1. SrS<sub>3</sub> [Aea2], (010) surface plane, 12.1 Å thick: HSE average nearest-neighbor distance 2.296 Å, height difference between the highest and lowest nuclei in the film 10.82 Å, smallest interatomic separation 2.063 Å
2. GaV<sub>3</sub>O<sub>8</sub> [P1]: r²SCAN theoretical widest DOS gap near the Fermi level E<sub>F</sub> 1.125 eV, theoretical energy of the lowest unoccupied state relative to the highest occupied state 0.000 eV
3. AgNbHf, (100)-cut slab, ~8 Å thick: HSE density of states N(E) averaged over approximately E<sub>F</sub> ± 0.2 eV 0.624 states/eV per atom
4. CoAuO<sub>2</sub> [R-3m]: GGA-PBEsol average volume per atom 10.8 Å3/atom